Calculated properties

Compound  Space group  System  Functional  Vacuum work function [eV]
TaMo₂Si₆  #139  (109) facet  r2SCAN meta-GGA  4.4
CuZnS2  R3m  (11-20) surface  r2SCAN meta-GGA  5.4
LiCaO  #129  (110) facet  r2SCAN meta-GGA  2.3
MgB₂C₂  #64  (001) facet  r2SCAN meta-GGA  3.7
TaMoRe₂  #225  (331) facet  r2SCAN meta-GGA  4.4
MnP-type cobalt arsenide  -  (210) facet  r2SCAN meta-GGA  5.0
NbWTc₂  #225  (211) facet  r2SCAN meta-GGA  4.1
HfTi2Nb6Mo  R-3m  (10-17) surface  r2SCAN meta-GGA  4.2
LiFeSi2  Fm-3m  (111) surface, no spin  r2SCAN meta-GGA  3.3
Sc₃Zr₂N₄  #166  (0001) facet  r2SCAN meta-GGA  4.4
4H-BaRuO3  P63/mmc  (10-12) surface  r2SCAN meta-GGA  4.1
tricobalt phosphide (Co₃P)  #63  (151) facet  r2SCAN meta-GGA  4.6
Zr₄AsN₄Br₂  #166  (0001) facet  r2SCAN+rVV10  5.8
lanthanum tristannide (LaSn₃)  #166  (10-11) facet  DFT-LDA  3.5
AcMg2In  Fm-3m  (311) surface  DFT (PBEsol)  3.2
MoRuP₂  #194  (10-13) facet  r2SCAN meta-GGA  4.8